First-principles data

According to MS0, a neutral Hg-on-Si antisite in Cu2HgSiSe2Te2 [#42] (32-atom simulation cell, with respect to the elemental phases) (remark: doubtful: it includes the strain energy of another functional's geometry) has a defect formation enthalpy ΔHf of 0.54 eV.

According to SCAN+rVV10, the neutral Al vacancy (site 1 of 5) in Mo2CoAl9 [#1] (36-atom simulation cell, with respect to the elemental phases) (remark: doubtful: it includes the strain energy of another functional's geometry) has a defect formation enthalpy ΔHf of 1.50 eV.

At the OFR2 level, the neutral Ta vacancy (site 1 of 2) in Ta3W2N5 [#187] (40-atom simulation cell, with respect to the elemental phases) (remark: doubtful: it includes the strain energy of another functional's geometry) shows a defect formation enthalpy ΔHf of 1.40 eV.

According to DFT (r2SCAN), a neutral S-on-Ti antisite in TiCu3S4 [#121] (32-atom simulation cell, with respect to the elemental phases) has a defect formation enthalpy ΔHf of 5.38 eV.

At the r²SCAN+D4 level, a neutral I interstitial in SrI4 [P-1] (30-atom cell, I-rich) (remark: doubtful: it includes the strain energy of another functional's geometry) shows a defect formation enthalpy ΔHf of 0.53 eV.

At the WC level, a neutral C-on-N antisite (site 2 of 2) in Hf7TiC6N2 [#8] (32-atom simulation cell, with respect to the elemental phases) (remark: doubtful: it includes the strain energy of another functional's geometry) shows a defect formation enthalpy ΔHf of 2.31 eV.

According to hybrid DFT (HSE06), the neutral Ge self-interstitial in WGeAs [#12] (36-atom simulation cell, with respect to the elemental phases) (remark: doubtful: it includes the strain energy of another functional's geometry) has a defect formation enthalpy ΔHf of 4.18 eV.

At the rev-vdW-DF2 level, a neutral Sc-on-Y antisite in YSc2Pd4In [#166] (32-atom simulation cell, with respect to the elemental phases) (remark: doubtful: it includes the strain energy of another functional's geometry) shows a defect formation enthalpy ΔHf of -0.27 eV.

At the hybrid DFT (HSE06) level, the neutral N self-interstitial in HgZnC4N4Se4 [#1] (28-atom simulation cell, with respect to the elemental phases) shows a defect formation enthalpy ΔHf of 3.33 eV.

At the DFT (PBEsol) level, the neutral vanadium vacancy in VMnGa [#107] (27-atom simulation cell, with respect to the elemental phases) shows a defect formation enthalpy ΔHf of 1.75 eV.

According to MACE-MPA-0+D3(BJ) (machine-learned potential), the neutral Sr vacancy (site 1 of 2) in Sr2LaInTe4 [#10] (32-atom simulation cell, with respect to the elemental phases) has a defect formation enthalpy ΔHf of 3.50 eV.

At the DFT (PBEsol) level, the neutral Mo vacancy in VMo4Ge3 [#15] (32-atom simulation cell, with respect to the elemental phases) shows a defect formation enthalpy ΔHf of 1.38 eV.

At the hybrid DFT (HSE06) level, the neutral Ta self-interstitial in Ta4V2C3 [#156] (36-atom simulation cell, with respect to the elemental phases) (remark: doubtful: it includes the strain energy of another functional's geometry) shows a defect formation enthalpy ΔHf of 10.71 eV.

According to WC, a neutral P-on-As antisite (site 1 of 2) in In6P3As2Sb [#1] (36-atom simulation cell, with respect to the elemental phases) (remark: doubtful: it includes the strain energy of another functional's geometry) has a defect formation enthalpy ΔHf of 0.02 eV.

At the PET-OMat-S (machine-learned potential) level, a neutral Ta vacancy (site 1 of 2) in Ta4Nb2C3 [P31m] (27-atom cell, from the pure elements) shows a defect formation enthalpy ΔHf of 4.41 eV.

At the DFT (r2SCAN) level, the neutral O vacancy (next to 1 Ge, 1 Hf and 1 Si) in Hf2GeSiO8 [#65] (24-atom simulation cell, with respect to the elemental phases) (remark: doubtful) shows a defect formation enthalpy ΔHf of 4.01 eV.

At the DFT (r2SCAN) level, the neutral O vacancy (next to 2 Fe and 2 Ni) in inverse spinel NiFe2O4 [#74] (28-atom simulation cell, with respect to the elemental phases) shows a defect formation enthalpy ΔHf of 3.57 eV.

According to optPBE-vdW, the neutral Y vacancy in YCuSi [#129] (24-atom simulation cell, with respect to the elemental phases) (remark: doubtful: it includes the strain energy of another functional's geometry) has a defect formation enthalpy ΔHf of 3.63 eV.

At the DFT (PBEsol) level, the neutral Ni vacancy in cubic Laves phase YbNi2 (24-atom supercell, Yb-rich conditions) (remark: doubtful) shows a defect formation enthalpy ΔHf of 1.38 eV.

According to DFT (r2SCAN), the neutral Ba self-interstitial in NaBa4B3N6 [#229] (28-atom simulation cell, with respect to the elemental phases) has a defect formation enthalpy ΔHf of 5.51 eV.

According to WC, the neutral La vacancy (9-fold site) in La8Ge5Te [#82] (28-atom simulation cell, with respect to the elemental phases) (remark: doubtful: it includes the strain energy of another functional's geometry) has a defect formation enthalpy ΔHf of 2.45 eV.

At the hybrid DFT (HSE06) level, the neutral Se vacancy (6-fold site) in Ba3MgLa3Se8 [#166] (30-atom simulation cell, with respect to the elemental phases) (remark: doubtful: it includes the strain energy of another functional's geometry) shows a defect formation enthalpy ΔHf of 5.05 eV.

According to r²SCAN+rVV10, the neutral Cs vacancy in Cs2NiCl5 [#107] (32-atom simulation cell, with respect to the elemental phases) has a defect formation enthalpy ΔHf of 5.88 eV.

At the mBEEF level, the neutral Si vacancy in V-phase Sc2AlSi2 (30-atom simulation cell, with respect to the elemental phases) (remark: doubtful: it includes the strain energy of another functional's geometry) shows a defect formation enthalpy ΔHf of 1.89 eV.

According to optB86b-vdW, a neutral C interstitial in TiNb2WAl12 [Cmm2] (48-atom cell, from the pure elements) (remark: doubtful: it includes the strain energy of another functional's geometry) has a defect formation enthalpy ΔHf of 1.36 eV.

According to BEEF-vdW, the neutral Sb vacancy (site 3 of 3) in ordered InAs0.25Sb0.75 [#6] (32-atom simulation cell, with respect to the elemental phases) (remark: doubtful: it includes the strain energy of another functional's geometry) has a defect formation enthalpy ΔHf of 1.21 eV.

According to r²SCAN+rVV10, a neutral Al-on-In antisite in InAl3AsSb3 [#38] (32-atom simulation cell, with respect to the elemental phases) has a defect formation enthalpy ΔHf of -0.15 eV.

According to PET-OMat-S (machine-learned potential), the neutral Sn vacancy in Sc10Sn3Sb3 [#189] (32-atom simulation cell, with respect to the elemental phases) has a defect formation enthalpy ΔHf of 3.20 eV.

At the DFT (r2SCAN) level, the neutral Se vacancy in Cu2GeSeTe2 [#36] (36-atom simulation cell, with respect to the elemental phases) shows a defect formation enthalpy ΔHf of 1.52 eV.

At the DFT (PBEsol) level, the neutral As self-interstitial in Y5Ni2As [#69] (32-atom simulation cell, with respect to the elemental phases) shows a defect formation enthalpy ΔHf of -1.60 eV.

According to hybrid DFT (HSE06), a neutral Te-on-Rh antisite (4-fold site) in Rh2Te [#157] (27-atom supercell, Rh-rich conditions) (remark: doubtful: it includes the strain energy of another functional's geometry) has a defect formation enthalpy ΔHf of 3.38 eV.

According to DFT (r2SCAN), a neutral Ni vacancy (next to 4 Al and 8 Pt) in Pt4Ni3Al2 [C2/m] (36-atom cell, from the pure elements) has a defect formation enthalpy ΔHf of 0.09 eV.